Calculated properties

Calculations on TaMo6 [R-3m] with mBEEF (remark: doubtful: it includes the strain energy of another functional's geometry) yield an energy relative to the I4/mmm structure of -0.51 meV/atom.
With r2SCAN meta-GGA, we obtain for AgCu8 [C2/m] an energy relative to the I4/mmm structure of 4.99 meV/atom.
With MS-B86bl, we obtain for Ag4SeF2 [P2_1/m] (remark: doubtful: it includes the strain energy of another functional's geometry) an energy relative to the I4/mmm structure of -36.58 meV/atom.
Calculations on SnTe [F-43m] with PET-MAD-S 1.6 (machine-learned potential) yield an energy relative to the I4/mmm structure of 289.1 meV/atom.
With DFT (PBEsol), we obtain for CaC2 [P-1] (started as P-1 (form 2)) an energy relative to the I4/mmm structure of 1.99 meV/atom.
Calculations on Ir3Au [P4/mmm] with r2SCAN meta-GGA (remark: doubtful) yield an energy relative to the I4/mmm structure of -145.5 meV/atom.
Calculations on HgF (mercurous fluoride) [Fm-3m] with HSE06+D3(BJ) (remark: doubtful: it includes the strain energy of another functional's geometry) yield an energy relative to the I4/mmm structure of 486.4 meV/atom.
With HSE06 hybrid DFT, we obtain for GaSe (gallium selenide) [Fm-3m] (remark: doubtful: it includes the strain energy of another functional's geometry) an energy relative to the I4/mmm structure of 47.44 meV/atom.